Relaxed structures from a DFT study of SiH3Cl adsorbed on Si-terminated Mo3Si(110) precovered with 8.9 Si per nm²

They can include metastable forms and reference structures, such as a clean host or a free molecule. Learned potentials proposed many of the starting structures, and made any amorphous part.

A slab (ClH3Mo48Si37), relaxed in rev-vdW-DF2 with the first 32 atoms held:
89
Lattice="11.9807 0 0 -3.9936 11.2955 0 0 0 25" pbc="T T F"
Si 5.99 0 6
Si 9.984 1.412 6
Si 1.997 2.824 6
Si 5.99 4.236 6
Si -1.997 5.648 6
Si 1.997 7.06 6
Si 5.99 8.472 6
Si -1.997 9.884 6
Mo 0.499 0.706 6.865
Mo 3.494 0.706 6.865
Mo -0.499 3.53 6.865
Mo 8.486 3.53 6.865
Mo 4.493 6.354 6.865
Mo 7.488 6.354 6.865
Mo 0.499 9.178 6.865
Mo 3.494 9.178 6.865
Mo 7.987 0.706 7.729
Mo 5.99 2.118 7.729
Mo 3.994 3.53 7.729
Mo 1.997 4.942 7.729
Mo 0 6.354 7.729
Mo -1.997 7.766 7.729
Mo 7.987 9.178 7.729
Mo 5.99 10.589 7.729
Mo 1.498 2.118 8.594
Mo 10.483 2.118 8.594
Mo 6.489 4.942 8.594
Mo 9.485 4.942 8.594
Mo 2.496 7.766 8.594
Mo 5.491 7.766 8.594
Mo -1.498 10.589 8.594
Mo 1.498 10.589 8.594
Si 0.006 -0.001 9.441
Si 3.998 1.404 9.44
Si 3.989 5.656 9.439
Si 7.982 7.061 9.441
Si 0.002 8.48 9.43
Si 3.992 9.876 9.431
Si 7.997 2.826 9.456
Si -0.01 4.233 9.456
Mo 9.458 0.661 10.316
Mo 6.532 0.752 10.315
Mo 5.468 3.476 10.291
Mo 2.519 3.583 10.291
Mo 1.456 6.308 10.315
Mo -1.471 6.399 10.315
Mo -2.536 9.136 10.317
Mo 6.529 9.219 10.315
Mo 2.017 0.735 11.128
Mo 0 2.11 11.144
Mo 7.987 4.951 11.143
Mo 5.971 6.325 11.127
Mo 3.995 7.754 11.145
Mo -0.001 10.601 11.146
Mo 9.984 3.53 11.174
Mo 1.998 9.178 11.163
Mo 4.476 2.047 12.073
Mo 7.622 2.181 12.133
Mo 0.367 4.879 12.134
Mo 3.511 5.013 12.072
Mo 8.424 7.642 12.119
Mo -0.423 7.906 12.071
Mo 4.418 10.449 12.076
Mo 7.551 10.713 12.114
Si 2.085 2.949 12.741
Si 5.903 4.112 12.741
Si 6.071 0.127 12.772
Si 9.961 1.337 12.786
Si -1.972 5.724 12.784
Si 1.917 6.934 12.772
Si 6.079 8.554 12.765
Si -2.085 9.799 12.77
Si 3.327 0.434 13.647
Si 0.877 0.942 13.638
Si 7.11 6.115 13.639
Si 4.662 6.624 13.647
Si -0.478 3.067 13.683
Si 8.468 3.994 13.682
Si 3.25 8.814 13.654
Si 0.747 9.539 13.652
Si 8.03 0.706 14.293
Si -0.043 6.364 14.294
Si -2.051 7.785 14.279
Si 6.045 10.571 14.28
H 7.146 8.133 16.017
H -3.459 10.165 16.189
Si 7.699 9.17 16.933
H 6.612 9.839 17.695
Cl 8.949 8.205 18.283

A slab (ClH3Mo48Si37), relaxed in rev-vdW-DF2 with the first 32 atoms held:
89
Lattice="11.9807 0 0 -3.9936 11.2955 0 0 0 25" pbc="T T F"
Si 5.99 0 6
Si 9.984 1.412 6
Si 1.997 2.824 6
Si 5.99 4.236 6
Si -1.997 5.648 6
Si 1.997 7.06 6
Si 5.99 8.472 6
Si -1.997 9.884 6
Mo 0.499 0.706 6.865
Mo 3.494 0.706 6.865
Mo -0.499 3.53 6.865
Mo 8.486 3.53 6.865
Mo 4.493 6.354 6.865
Mo 7.488 6.354 6.865
Mo 0.499 9.178 6.865
Mo 3.494 9.178 6.865
Mo 7.987 0.706 7.729
Mo 5.99 2.118 7.729
Mo 3.994 3.53 7.729
Mo 1.997 4.942 7.729
Mo 0 6.354 7.729
Mo -1.997 7.766 7.729
Mo 7.987 9.178 7.729
Mo 5.99 10.589 7.729
Mo 1.498 2.118 8.594
Mo 10.483 2.118 8.594
Mo 6.489 4.942 8.594
Mo 9.485 4.942 8.594
Mo 2.496 7.766 8.594
Mo 5.491 7.766 8.594
Mo -1.498 10.589 8.594
Mo 1.498 10.589 8.594
Si 0.005 -0.001 9.44
Si 3.998 1.403 9.439
Si 3.989 5.656 9.439
Si 7.983 7.061 9.44
Si 0.002 8.479 9.432
Si 3.992 9.876 9.431
Si 7.997 2.826 9.457
Si -0.011 4.234 9.456
Mo 9.458 0.661 10.316
Mo 6.532 0.751 10.316
Mo 5.468 3.476 10.289
Mo 2.519 3.584 10.288
Mo 1.454 6.309 10.315
Mo -1.471 6.399 10.318
Mo -2.535 9.136 10.317
Mo 6.529 9.22 10.315
Mo 2.017 0.734 11.126
Mo 0 2.11 11.141
Mo 7.987 4.949 11.143
Mo 5.972 6.326 11.125
Mo 3.995 7.754 11.144
Mo -0.001 10.601 11.145
Mo 9.984 3.529 11.178
Mo 1.997 9.177 11.165
Mo 4.476 2.046 12.067
Mo 7.619 2.178 12.137
Mo 0.365 4.882 12.133
Mo 3.51 5.012 12.069
Mo 8.422 7.642 12.113
Mo -0.427 7.908 12.079
Mo 4.421 10.447 12.076
Mo 7.553 10.713 12.111
Si 2.085 2.95 12.735
Si 5.9 4.111 12.739
Si 6.071 0.126 12.774
Si 9.961 1.33 12.788
Si -1.977 5.727 12.79
Si 1.916 6.933 12.774
Si 6.082 8.558 12.77
Si -2.086 9.8 12.772
Si 3.323 0.441 13.646
Si 0.874 0.95 13.633
Si 7.111 6.112 13.636
Si 4.669 6.618 13.638
Si -0.487 3.07 13.678
Si 8.461 3.992 13.685
Si 3.25 8.809 13.652
Si 0.749 9.542 13.653
Si 8.043 0.686 14.296
Si -0.059 6.371 14.295
Si -2.083 7.797 14.292
Si 6.073 10.555 14.291
H 1.884 3.506 15.825
H 3.036 5.657 16.023
Cl 4.752 3.318 16.268
Si 2.93 4.272 16.558
H 2.65 4.284 18.018

A slab (ClH3Mo48Si37), relaxed in rev-vdW-DF2 with the first 32 atoms held:
89
Lattice="11.9807 0 0 -3.9936 11.2955 0 0 0 25" pbc="T T F"
Si 5.99 0 6
Si 9.984 1.412 6
Si 1.997 2.824 6
Si 5.99 4.236 6
Si -1.997 5.648 6
Si 1.997 7.06 6
Si 5.99 8.472 6
Si -1.997 9.884 6
Mo 0.499 0.706 6.865
Mo 3.494 0.706 6.865
Mo -0.499 3.53 6.865
Mo 8.486 3.53 6.865
Mo 4.493 6.354 6.865
Mo 7.488 6.354 6.865
Mo 0.499 9.178 6.865
Mo 3.494 9.178 6.865
Mo 7.987 0.706 7.729
Mo 5.99 2.118 7.729
Mo 3.994 3.53 7.729
Mo 1.997 4.942 7.729
Mo 0 6.354 7.729
Mo -1.997 7.766 7.729
Mo 7.987 9.178 7.729
Mo 5.99 10.589 7.729
Mo 1.498 2.118 8.594
Mo 10.483 2.118 8.594
Mo 6.489 4.942 8.594
Mo 9.485 4.942 8.594
Mo 2.496 7.766 8.594
Mo 5.491 7.766 8.594
Mo -1.498 10.589 8.594
Mo 1.498 10.589 8.594
Si 0.005 0 9.44
Si 3.999 1.404 9.44
Si 3.989 5.655 9.438
Si 7.982 7.061 9.441
Si 0.002 8.48 9.431
Si 3.992 9.877 9.432
Si 7.997 2.826 9.457
Si -0.01 4.234 9.457
Mo 9.458 0.661 10.317
Mo 6.533 0.751 10.316
Mo 5.468 3.475 10.291
Mo 2.519 3.583 10.29
Mo 1.455 6.309 10.315
Mo -1.472 6.398 10.316
Mo -2.535 9.137 10.316
Mo 6.529 9.218 10.315
Mo 2.018 0.736 11.127
Mo 0.001 2.112 11.144
Mo 7.986 4.949 11.143
Mo 5.97 6.324 11.125
Mo 3.994 7.753 11.14
Mo 0 10.602 11.146
Mo 9.984 3.531 11.176
Mo 1.999 9.178 11.163
Mo 4.478 2.047 12.072
Mo 7.623 2.178 12.138
Mo 0.365 4.884 12.138
Mo 3.509 5.014 12.07
Mo 8.421 7.643 12.115
Mo -0.427 7.91 12.073
Mo 4.425 10.447 12.08
Mo 7.554 10.716 12.106
Si 2.085 2.951 12.74
Si 5.902 4.112 12.74
Si 6.074 0.125 12.773
Si 9.964 1.337 12.786
Si -1.977 5.729 12.788
Si 1.916 6.937 12.771
Si 6.08 8.555 12.77
Si -2.086 9.8 12.77
Si 3.324 0.438 13.645
Si 0.876 0.945 13.634
Si 7.11 6.116 13.637
Si 4.663 6.619 13.641
Si -0.476 3.068 13.683
Si 8.465 3.996 13.684
Si 3.247 8.814 13.65
Si 0.75 9.541 13.651
Si 8.05 0.693 14.297
Si -0.057 6.382 14.293
Si -2.077 7.804 14.288
Si 6.085 10.573 14.282
H 7.193 8.058 15.911
H 4.87 8.623 16.478
Si 6.264 8.501 16.989
H 6.727 9.771 17.607
Cl 6.273 7.014 18.44

A slab (ClH3Mo48Si37), relaxed in rev-vdW-DF2 with the first 32 atoms held:
89
Lattice="11.9807 0 0 -3.9936 11.2955 0 0 0 25" pbc="T T F"
Si 5.99 0 6
Si 9.984 1.412 6
Si 1.997 2.824 6
Si 5.99 4.236 6
Si -1.997 5.648 6
Si 1.997 7.06 6
Si 5.99 8.472 6
Si -1.997 9.884 6
Mo 0.499 0.706 6.865
Mo 3.494 0.706 6.865
Mo -0.499 3.53 6.865
Mo 8.486 3.53 6.865
Mo 4.493 6.354 6.865
Mo 7.488 6.354 6.865
Mo 0.499 9.178 6.865
Mo 3.494 9.178 6.865
Mo 7.987 0.706 7.729
Mo 5.99 2.118 7.729
Mo 3.994 3.53 7.729
Mo 1.997 4.942 7.729
Mo 0 6.354 7.729
Mo -1.997 7.766 7.729
Mo 7.987 9.178 7.729
Mo 5.99 10.589 7.729
Mo 1.498 2.118 8.594
Mo 10.483 2.118 8.594
Mo 6.489 4.942 8.594
Mo 9.485 4.942 8.594
Mo 2.496 7.766 8.594
Mo 5.491 7.766 8.594
Mo -1.498 10.589 8.594
Mo 1.498 10.589 8.594
Si 0.005 -0.001 9.44
Si 3.999 1.403 9.439
Si 3.989 5.656 9.439
Si 7.983 7.061 9.44
Si 0.002 8.479 9.432
Si 3.991 9.876 9.431
Si 7.997 2.826 9.457
Si -0.011 4.234 9.456
Mo 9.458 0.661 10.316
Mo 6.532 0.751 10.316
Mo 5.468 3.476 10.289
Mo 2.519 3.584 10.288
Mo 1.454 6.309 10.315
Mo -1.471 6.399 10.318
Mo -2.535 9.136 10.317
Mo 6.529 9.22 10.315
Mo 2.017 0.734 11.126
Mo 0 2.11 11.141
Mo 7.987 4.949 11.143
Mo 5.972 6.326 11.125
Mo 3.995 7.754 11.144
Mo -0.001 10.601 11.145
Mo 9.984 3.529 11.178
Mo 1.997 9.177 11.165
Mo 4.476 2.046 12.067
Mo 7.619 2.178 12.137
Mo 0.365 4.882 12.134
Mo 3.51 5.012 12.068
Mo 8.422 7.642 12.113
Mo -0.427 7.908 12.079
Mo 4.421 10.447 12.076
Mo 7.553 10.713 12.111
Si 2.085 2.95 12.735
Si 5.9 4.111 12.739
Si 6.071 0.126 12.775
Si 9.961 1.33 12.788
Si -1.977 5.727 12.79
Si 1.916 6.933 12.774
Si 6.082 8.558 12.77
Si -2.086 9.8 12.772
Si 3.323 0.441 13.646
Si 0.874 0.95 13.632
Si 7.111 6.113 13.636
Si 4.669 6.618 13.638
Si -0.487 3.07 13.679
Si 8.46 3.993 13.686
Si 3.25 8.809 13.652
Si 0.749 9.542 13.653
Si 8.043 0.686 14.296
Si -0.058 6.371 14.295
Si -2.083 7.797 14.292
Si 6.073 10.556 14.291
H 1.921 3.488 15.822
H 3.049 5.649 16.034
Cl 4.79 3.328 16.264
Si 2.958 4.26 16.56
H 2.678 4.259 18.02

A slab (ClH3Mo48Si37), relaxed in rev-vdW-DF2 with the first 32 atoms held:
89
Lattice="11.9807 0 0 -3.9936 11.2955 0 0 0 25" pbc="T T F"
Si 5.99 0 6
Si 9.984 1.412 6
Si 1.997 2.824 6
Si 5.99 4.236 6
Si -1.997 5.648 6
Si 1.997 7.06 6
Si 5.99 8.472 6
Si -1.997 9.884 6
Mo 0.499 0.706 6.865
Mo 3.494 0.706 6.865
Mo -0.499 3.53 6.865
Mo 8.486 3.53 6.865
Mo 4.493 6.354 6.865
Mo 7.488 6.354 6.865
Mo 0.499 9.178 6.865
Mo 3.494 9.178 6.865
Mo 7.987 0.706 7.729
Mo 5.99 2.118 7.729
Mo 3.994 3.53 7.729
Mo 1.997 4.942 7.729
Mo 0 6.354 7.729
Mo -1.997 7.766 7.729
Mo 7.987 9.178 7.729
Mo 5.99 10.589 7.729
Mo 1.498 2.118 8.594
Mo 10.483 2.118 8.594
Mo 6.489 4.942 8.594
Mo 9.485 4.942 8.594
Mo 2.496 7.766 8.594
Mo 5.491 7.766 8.594
Mo -1.498 10.589 8.594
Mo 1.498 10.589 8.594
Si 0.005 -0.001 9.44
Si 3.999 1.404 9.439
Si 3.989 5.656 9.44
Si 7.982 7.061 9.442
Si 0.002 8.48 9.43
Si 3.991 9.876 9.43
Si 7.997 2.826 9.456
Si -0.01 4.234 9.456
Mo 9.459 0.662 10.315
Mo 6.532 0.752 10.315
Mo 5.468 3.476 10.291
Mo 2.519 3.584 10.29
Mo 1.455 6.308 10.315
Mo -1.472 6.399 10.316
Mo -2.536 9.137 10.317
Mo 6.529 9.219 10.315
Mo 2.017 0.736 11.125
Mo 0.001 2.111 11.142
Mo 7.987 4.95 11.144
Mo 5.971 6.325 11.129
Mo 3.995 7.754 11.146
Mo -0.001 10.602 11.145
Mo 9.984 3.53 11.175
Mo 1.997 9.178 11.164
Mo 4.476 2.046 12.073
Mo 7.622 2.179 12.134
Mo 0.367 4.879 12.134
Mo 3.51 5.012 12.072
Mo 8.423 7.643 12.119
Mo -0.425 7.906 12.075
Mo 4.419 10.449 12.072
Mo 7.551 10.715 12.113
Si 2.084 2.947 12.739
Si 5.902 4.109 12.741
Si 6.071 0.125 12.771
Si 9.962 1.336 12.786
Si -1.973 5.725 12.786
Si 1.917 6.935 12.772
Si 6.079 8.557 12.77
Si -2.086 9.801 12.769
Si 3.322 0.437 13.647
Si 0.876 0.938 13.637
Si 7.11 6.112 13.635
Si 4.66 6.625 13.645
Si -0.473 3.062 13.683
Si 8.467 3.992 13.681
Si 3.247 8.818 13.651
Si 0.743 9.543 13.653
Si 8.037 0.691 14.293
Si -0.045 6.366 14.294
Si -2.06 7.787 14.282
Si 6.061 10.566 14.278
H 7.32 8.058 16.123
Cl -3.17 10.473 16.834
Si 7.506 8.929 17.317
H 6.214 9.527 17.742
H 8.13 8.16 18.427
